Compound  Space group  Case  Method  out-of-plane strain ε⊥ for the (10-10) orientation [%]
FrLuSe2  R-3m, No. 166  -0.8% equibiaxial strain in (10-10)  DFT (r2SCAN)  0.491